Calculated properties

hydroxylated α-Al₂O₃ (0001) facet with bridge-bonded OH at a surface concentration of 15.3/nm², C atom (in C8H8O2Ru; bonded to 2 H and 2 C; one of 2 alike) of the adsorbed product of the step Ru(chd)(CO)3 → Ru(chd)(CO)2* + CO (chd = 1,3-cyclohexadiene), adsorbate coverage of 0.73 per nm² by PBEsol ΔSCF on r2SCAN+rVV10 geometries (remark: not checked against measurements; the product may have lower forms) -> core-level C 1s binding-energy shift (relative to C bonded to 2 H and 2 C in gaseous Ru(chd)(CO)3) -1.38 eV
α-cristobalite SiO₂(101) surface with 4.9 single silanol groups per nm², C atom (in C6H17HfN2O2; bonded to 3 H and N; one of 2 alike) of the adsorbed product of the step O-Hf(NEtMe)3* + H2O2 → O-Hf(NEtMe)2(OOH)* + HNEtMe (earlier: Hf(NEtMe)4 binds at O-H and loses NEtMe as HNEtMe), adsorbate coverage of 0.61 per nm² by PBEsol ΔSCF on r2SCAN+rVV10 geometries (remark: not checked against measurements; the product may have lower forms) -> C 1s core-level shift relative to C bonded to 3 H and one N in gas-phase Hf(NEtMe)4 -0.11 eV